DFT results

[DFT (PBE)] MoGeSi (I4mm), +4.5% uniaxial strain along [110] (remark: doubtful): density of electronic states g(E) within roughly 0.2 eV on either side of the Fermi level = 0.126 states/eV per atom
[PBE+rVV10L] Ca2CuFeO4 (P4/mmm), +2.4% biaxial strain in the (001) plane: density of electronic states g(E) within roughly 0.2 eV on either side of the Fermi level = 0.312 states/eV per atom, near-EF spin polarization = -51.42 %, largest atomic spin magnetic moment = 3.082 Bohr magnetons, energy difference ΔE with respect to the unstrained lattice = 15.54 meV per atom, average in-plane stress (tensile positive) = 8.920 GPa
[revPBE] NiAg2Zn (P4/mmm): density of electronic states g(E) within roughly 0.2 eV on either side of the Fermi level = 0.328 states/eV per atom, ⟨vF⟩ = 5.983 10⁵ m/s
[DFT (PBEsol)] CoCu (P-6m2): density of electronic states g(E) within roughly 0.2 eV on either side of the Fermi level = 1.060 states/eV per atom, ⟨vF⟩ = 3.017 10⁵ m/s, near-EF spin polarization = -67.36 %, shear modulus (VRH average) = 72.49 GPa, Young's modulus (Voigt–Reuss–Hill average) = 193.2 GPa, stiffness matrix element C11 = 321.4 GPa
[PBE+SOC] fluorite-type CoSi2 (Fm-3m): density of electronic states g(E) within roughly 0.2 eV on either side of the Fermi level = 0.341 states/eV per atom, ⟨vF⟩ = 7.471 10⁵ m/s
[DFT-LDA] HfZrVTe6 (P3m1): density of electronic states g(E) within roughly 0.2 eV on either side of the Fermi level = 0.500 states/eV per atom, near-EF spin polarization = 35.57 %, largest atomic spin magnetic moment = 1.175 Bohr magnetons
[PW91] Pt2In3Ga (P-4m2): density of electronic states g(E) within roughly 0.2 eV on either side of the Fermi level = 0.414 states/eV per atom
[DFT (PBE)] copper(II) telluride, 2D sheet, +3% biaxial strain in its plane: density of electronic states g(E) within roughly 0.2 eV on either side of the Fermi level = 0.411 states/eV per atom, mean normal membrane stress (tension positive) = 1.561 N/m
[r2SCAN meta-GGA] SrZrAl8 (C2/m): density of electronic states g(E) within roughly 0.2 eV on either side of the Fermi level = 0.401 states/eV per atom
[DFT (PBEsol)] Mo3Fe3Al2 (R-3m), on the lattice of Mo3Fe3Ga2: density of electronic states g(E) within roughly 0.2 eV on either side of the Fermi level = 0.697 states/eV per atom, near-EF spin polarization = 7.98 %, largest atomic spin magnetic moment = 1.947 Bohr magnetons
[DFT (PBEsol)] WRu (R-3m): density of electronic states g(E) within roughly 0.2 eV on either side of the Fermi level = 0.933 states/eV per atom, ⟨vF⟩ = 5.621 10⁵ m/s
[DFT (PBEsol)] CdVBi2 (R-3m): density of electronic states g(E) within roughly 0.2 eV on either side of the Fermi level = 0.697 states/eV per atom, ⟨vF⟩ = 3.468 10⁵ m/s
[DFT (PBE)] B2NSb (P-4m2): density of electronic states g(E) within roughly 0.2 eV on either side of the Fermi level = 0.362 states/eV per atom, ⟨vF⟩ = 6.364 10⁵ m/s
[r2SCAN+rVV10] PdRuSi (P-62m): density of electronic states g(E) within roughly 0.2 eV on either side of the Fermi level = 0.590 states/eV per atom, near-EF spin polarization = -3.90 %, largest atomic spin magnetic moment = 0.528 Bohr magnetons
[PBE+D3(BJ)] InB3N4 (P-6m2) (remark: doubtful): density of electronic states g(E) within roughly 0.2 eV on either side of the Fermi level = 0.132 states/eV per atom
[DFT (PBEsol)] MoGeC2 (P3m1): density of electronic states g(E) within roughly 0.2 eV on either side of the Fermi level = 0.424 states/eV per atom